T′-La2CuO4 (space group I4/mmm), Pd substituting for Cu, 1 in 5 | r2SCAN | average DOS within approximately ±0.4 eV of the Fermi level 0.169 states/eV per atom
Sc<sub>3</sub>ZrGe<sub>2</sub>C<sub>2</sub> (space group P3m1), hafnium substitutional on scandium (site 1 of 3), sublattice concentration 1/12 | r2SCAN+SOC | average DOS within approximately ±0.4 eV of the Fermi level 0.247 states/eV per atom
Ge<sub>5</sub>Si<sub>3</sub>C<sub>6</sub> (space group P1), neutral silicon-on-carbon antisite defect (site 4 of 6), 28-atom simulation cell | r2SCAN | average DOS within approximately ±0.4 eV of the Fermi level 0.093 states/eV per atom
LaNiGa (space group P6<sub>3</sub>/mmc) | PBEsol | average DOS within approximately ±0.4 eV of the Fermi level 0.893 states/eV per atom
SrLaIr (space group P2<sub>1</sub>/m), gold substitutional on iridium, sublattice concentration 1/8 | v2-sregTM | average DOS within approximately ±0.4 eV of the Fermi level 0.644 states/eV per atom
SrPt<sub>2</sub>In<sub>2</sub> (space group P2<sub>1</sub>/m), lanthanum substitutional on strontium, 12.5% La doping | vdW-DF-cx | average DOS within approximately ±0.4 eV of the Fermi level 0.490 states/eV per atom
Cu<sub>2</sub>Al<sub>3</sub> (space group P-3m1), tantalum substitutional on aluminum (6-fold site), sublattice concentration 1/27 | r2SCAN | average DOS within approximately ±0.4 eV of the Fermi level 0.303 states/eV per atom
Ti2NbCo3 (space group Imma) | PBEsol | average DOS within approximately ±0.4 eV of the Fermi level 0.841 states/eV per atom
La<sub>2</sub>AgSi<sub>2</sub> (space group P4/mbm), neutral boron interstitial, 30-atom simulation cell | r2SCAN | average DOS within approximately ±0.4 eV of the Fermi level 0.490 states/eV per atom
Ba<sub>4</sub>PtPd<sub>2</sub> (space group I-42d) | HSE12 | average DOS within approximately ±0.4 eV of the Fermi level 0.439 states/eV per atom
Hf3Zr3C4N2 (space group P-3m1), B substituting for N, 1 in 6 | LDA | average DOS within approximately ±0.4 eV of the Fermi level 0.185 states/eV per atom
Ba<sub>2</sub>MgIrO<sub>6</sub> (space group Fm-3m) | r2SCAN (remark: not the ground state) | average DOS within approximately ±0.4 eV of the Fermi level 0.172 states/eV per atom | spin polarization P close to the Fermi level 64.92 % | maximum atom-resolved spin moment 1.535 Bohr magnetons
V<sub>2</sub>Ni<sub>13</sub> (space group P-1), neutral nickel vacancy (site 4 of 7), 30-atom simulation cell | vdW-DF2 | average DOS within approximately ±0.4 eV of the Fermi level 1.260 states/eV per atom
TaSe<sub>2</sub> (tantalum diselenide) (space group R-3m) | SCAN+rVV10 | average DOS within approximately ±0.4 eV of the Fermi level 0.463 states/eV per atom
Al<sub>2</sub>B<sub>3</sub>As<sub>3</sub>Sb<sub>2</sub> (space group C2) | LDA | average DOS within approximately ±0.4 eV of the Fermi level 0.113 states/eV per atom
TiGeSe4 (space group I41/a) | PBEsol | average DOS within approximately ±0.4 eV of the Fermi level 0.358 states/eV per atom
CuAg3Au4O8 (space group Pm) | rev-vdW-DF2 | average DOS within approximately ±0.4 eV of the Fermi level 0.315 states/eV per atom | formation energy referenced to the P21/m phases of AgAuO<sub>2</sub> and CuAuO<sub>2</sub> 14.86 meV per atom
A15 V3Pd (space group Pm-3n), Mn substituting for Pd, 1 in 8 | r2SCAN | average DOS within approximately ±0.4 eV of the Fermi level 1.143 states/eV per atom
HfIrAl<sub>5</sub> (space group P4/mmm), niobium substitutional on hafnium, sublattice concentration 1/4 | r2SCAN+SOC | average DOS within approximately ±0.4 eV of the Fermi level 0.343 states/eV per atom
IrPdNi2Si2 (space group P4mm, #99) | mTASK | average DOS within approximately ±0.4 eV of the Fermi level 0.338 states/eV per atom
Mg3YSc3 (space group P63/m) | HSE03 | average DOS within approximately ±0.4 eV of the Fermi level 1.120 states/eV per atom
ScNi<sub>4</sub>Ga (space group F-43m) | MN12-L | average DOS within approximately ±0.4 eV of the Fermi level 0.683 states/eV per atom
Ru<sub>4</sub>Al<sub>3</sub>B<sub>2</sub> (space group P4/mmm), neutral aluminum-on-boron antisite defect, 36-atom simulation cell | r2SCAN | average DOS within approximately ±0.4 eV of the Fermi level 0.267 states/eV per atom
LaNiN (space group P4<sub>2</sub>/mmc), chlorine substitutional on nitrogen, sublattice concentration 1/8 | r2SCAN+rVV10 | average DOS within approximately ±0.4 eV of the Fermi level 0.484 states/eV per atom